Calculated properties

Calculations on C on Si's site next to F on O's site in alpha-quartz SiO2 (P3221) (net spin 0 μB at charge +1 and 1 μB at charge 0, in a metastable form at charge +1) with HSE06 + one-dimensional multiphonon theory (remark: it has rearranged away from the named sites; such values missed their lab check badly, and real capture can be far faster) yield a direct multiphonon capture cross-section at 300 K (hole capture at charge 0) of 3.5e-22 cm², a direct multiphonon capture cross-section at 150 K (hole capture at charge 0) of 2.2e-22 cm², a direct multiphonon capture cross-section at 450 K (hole capture at charge 0) of 1e-21 cm², a direct multiphonon capture coefficient at 300 K (hole capture at charge 0) of 2e-15 cm³/s and an activation energy of the capture cross-section near 300 K (hole capture at charge 0) of 0.05 eV. Calculations on the reaction O-H* + SiH3Me → O-SiH2Me* + H2 (first ligand exchange) on hydroxylated monoclinic HfO2(-111), with 2.3 terminal OH and 2.3 bridging OH per nm² (1.31 nm² cell) with transition-state theory on rev-vdW-DF2//r2SCAN+rVV10 (remark: r2SCAN+rVV10 missed its lab check on barriers) yield a log10 of the rate constant of crossing the barrier in s⁻¹ (from the adsorbed state, 300 °C) of 6.2 and a log10 of the rate constant of crossing the barrier in s⁻¹ (from the adsorbed state, 400 °C) of 7.1.